Computed values

r²SCAN predicts that the Sn_In–V_In center in zincblende indium(III) phosphide (charge -2) has a Bader charge on a single P atom at 4.4 Å from the defect centre of -0.84 e, a mean Bader charge per atom for 2 In atoms lying 4.5 Å from the defect center of 0.79 e, a mean Bader charge per atom for 4 In atoms lying 5.4 Å from the defect center of 0.79 e and a Bader charge on a single In atom at 6.1 Å from the defect centre of 0.79 e.